## BaSrAu2Sn intermetallic (Imm2, No. 44), ordered, space group Imm2, 47% unlike pairs
PET-MAD-S 1.6 (machine-learned potential) results
shear modulus (Hill average): 17.79 GPa
Young's modulus (Hill average): 47.30 GPa
highest zone-centre vibration of the computed cell: 127.2 cm⁻¹
energy relative to the Imm2 order with 100% unlike pairs: -4.941 meV/atom
Poisson's ratio (Hill average): 0.329
longitudinal speed of sound in a polycrystal: 2.870 km/s

## ordered ZnSnAs1.5P0.5 (C2, No. 5)
PET-OMat-S (machine-learned potential) results
shear modulus (Hill average): 30.81 GPa
Young's modulus (Hill average): 77.82 GPa
Poisson's ratio (Hill average): 0.263
longitudinal speed of sound in a polycrystal: 4.345 km/s
transverse speed of sound in a polycrystal: 2.464 km/s
elastic Debye temperature: 277.0 K